First-principles data

With harmonic transition-state theory on RPBE//rev-vdW-DF2, we obtain for H abstraction from H₂O* to give OH* and H* on Ru(0001) bearing 1.3 PhEt per nm² (1.59 nm² cell, PhEt: ethylbenzene) (remark: any barrier to entering the layer is left out) a log10 of the reaction probability per collision from the gas (300 °C, if the layer doesn't block it) of -7.1.